Computed values

When TaCo3 (space group I4/mmm) is calculated with r2SCAN, the average QTAIM atomic volume of Ta is 12.6 Å^3 and the average QTAIM atomic volume of Co is 12.0 Å^3.
When HfTiTe₃ (space group P2₁/m, monoclinic) is calculated with r2SCAN+rVV10, the average QTAIM atomic volume of Hf is 15.4 Å^3, the average QTAIM atomic volume of Ti is 11.7 Å^3 and the average QTAIM atomic volume of Te is 35.1 Å^3.
We ran r2SCAN on strontium nitride fluoride (Sr₂NF) (space group Fd3̄m, cubic) and found that its average QTAIM atomic volume of Sr is 18.6 Å^3, its average QTAIM atomic volume of N is 21.0 Å^3 and its average QTAIM atomic volume of F is 17.2 Å^3.
We ran r2SCAN+U+rVV10 on Mo₃SCl₇ (space group P3m1, trigonal) and found that its average QTAIM atomic volume of Mo is 14.2 Å^3, its average QTAIM atomic volume of S is 26.2 Å^3 and its average QTAIM atomic volume of Cl is 27.4 Å^3.